Calculated properties

With DFT (PBEsol), we obtain for anatase TiO2 with 1 Al for Ti and 1 Cl for O in 16 formula units (lowest arrangement found, stress-free, space group P1, the ideal anatase cell's axes a ≤ b) (remark: the same calculation in r2SCAN+rVV10 missed its lab check; the cell is polar, so this may be a frozen ferroelectric's response) a soft-mode wavenumber along a of 252 cm^-1, a wavenumber of the soft transverse optical phonon polarised along b of 185 cm^-1, a frequency of the c-polarised soft phonon of 324 cm^-1, a soft-mode fraction of the ionic dielectric tensor component ε<sub>ion</sub>,aa of 0.15, a ratio of the soft-mode dielectric strength to the ionic permittivity along b of 0.13 and a soft-mode share of the c-axis lattice permittivity of 0.10.